First-principles data

[DFT-r2SCAN] reduced-density amorphous InGaZnO4 (ρ = 5.53 g cm⁻³), Zn atom (bonded to 4 O; 3.47 Å from the defect) at interstitial H (charge +1; as a hydroxyl; nearest metals Zn at 2.3 Å, Ga at 2.4 Å, Zn at 2.8 Å, Zn at 2.9 Å and Zn at 3.1 Å) (remark: not checked against measurements; a learned potential made the glass; without the cell's charged background, about 0.2 eV higher per unit of positive charge; with the core hole its sign may differ): Zn 1s XPS binding energy shift (initial-state approximation) referenced to the mean of all Zn sites in the defect-free film = 0.35 eV, initial-state ΔBE(Zn 1s) vs. the same atom without the defect = 0.07 eV
[r²SCAN+rVV10] Si-alloyed polar Pca2₁ ZrO2 with Si on 3.12% of cation sites, zero stress, one Zr31SiO64 special quasirandom structure (SQS): effective coordination number of Si = 4.9, average bond distance of Si to its bonded neighbors = 1.790 Å, effective coordination number of Zr = 6.6, average bond distance of Zr to its bonded neighbors = 2.139 Å, effective coordination number of O = 3.2, average bond distance of O to its bonded neighbors = 2.117 Å
[ωB97M(2)//PBE0-D3(BJ)] gas-phase reaction BEt3 → BEt2 + Et (remark: not checked against measurements): ΔH_diss(298 K) of the bond = 422.0 kJ/mol
[r²SCAN-D4//PBE0-D3(BJ)] gas-phase reaction Si2Cl6 → SiCl3 + SiCl3: ΔH_diss(298 K) of the bond = 290.7 kJ/mol
[transition-state theory on r²SCAN+rVV10] 4H-SiC(0001), with one OH on each top Si atom, Mo(CO)6 adsorbed, 0.98 nm² cell, gas at 10 Pa (remark: not checked against measurements; on the hexagonally stacked one of this polytype's two terraces): base-10 logarithm of the equilibrium fractional coverage of the intact adsorbate at 250 °C, without reactions = -9.6
[DFT-HSE06] diamond cubic Si (Fd-3m), interstitial Au, charge 0, spin 1/2, about Td symmetry, nucleus: Si with 4 Si at 2.35 to 2.36 Å, 9.74 Å from the atom with the most spin, mean of 12 alike (remark: this charge is never the stable one; probably depends on the cell's size; the isotropic part lacks core polarization): ²⁹Si A-tensor principal component of least magnitude = -3.12 MHz, middle principal silicon-29 HFC value by magnitude = -3.29 MHz, largest-magnitude principal component of A(²⁹Si) = -4.08 MHz
[r²SCAN + T-matrix and Boltzmann transport] β-silicon nitride, interstitial O, with 1 × 10²⁰ cm⁻³ of charge-neutral defects (remark: this method missed its lab check; this method makes the pure crystal's conductivity far too high): avg. phonon-defect relaxation rate 1/τ_def (f = 2 THz) = 0.16 ns⁻¹, avg. phonon-defect relaxation rate 1/τ_def (f = 3 THz) = 2.5 ns⁻¹, avg. phonon-defect relaxation rate 1/τ_def (f = 4 THz) = 3.4 ns⁻¹, avg. phonon-defect relaxation rate 1/τ_def (f = 6 THz) = 81 ns⁻¹, avg. phonon-defect relaxation rate 1/τ_def (f = 8 THz) = 77 ns⁻¹, avg. phonon-defect relaxation rate 1/τ_def (f = 12 THz) = 74 ns⁻¹
[RPBE on r²SCAN geometries] clean (-111) surface of monoclinic HfO2, one impact of a neutral 35 eV Ar atom, incident along the normal, aimed at a point 0.1 Å from the highest Hf atom, on a line that passes 1.69 Å from O at the top and 0.10 Å from Hf 0.9 Å below the top, slab at 0 K, at the moment of the greatest force on the projectile (remark: not checked against measurements; one trajectory, not a mean): potential energy V (zero for the slab at rest with the projectile far away) = 29.56 eV
[CCSD(T)//ωB97X-D3(BJ)] SiF2⁻ formation from gaseous Si(CF3)F2 by electron-induced dipolar dissociation with loss of CF3⁺ (remark: not checked against measurements): 0 K thermochemical limit for the reaction = 10.18 eV
[DFT-r2SCAN] hydrogen interstitial (H_i) in the vicinity of the Al2O3–4H-SiC(0001) interface, 4.9 Å into the amorphous Al2O3 from interface 1, the Si face, (0001), of 4H-SiC against Al2O3, bonded to 1 O at charge +1, bonded to 2 Al at charge -1 (remark: one site in one model; a metastable level in HSE06; its depth differs with its charge; the same calculation in HSE06 missed its lab check): Fermi level above the 4H-SiC VBM at which charge states 0 and -1 have equal formation energy = 0.03 eV
[ωB97X-D3(BJ)] gaseous SiCl⁻, triplet, anion of: chlorosilylidyne radical: R_Si–Cl = 2.231 Å
[ωB97M-V/SMD//B3LYP-D4] Si-Si oxidation in the SiH2(OH)-SiH2OH silicon cluster model by H2O2(aq), 3 more waters included explicitly, 1 mol dm⁻³ etchant, oxidation proceeds stepwise (remark: this method missed its lab check): Gibbs free energy of the reactant complex relative to the separated reactants at 25 °C = 18.6 kJ/mol, relative free energy ΔG of the adduct IM1 at 25 °C (separated reactants taken as zero) = 82.9 kJ/mol, relative Gibbs energy of the adduct INT2 (25 °C, separated reactants as zero) = 33.1 kJ/mol, Gibbs energy of the third transition state relative to the separated reactants (2 Si-O bonds form, Si-Si breaks, O-O breaks and 2 H transfers, 25 °C) = 88.5 kJ/mol, ΔGPC relative to isolated reactants (T = 25 °C) = -562.3 kJ/mol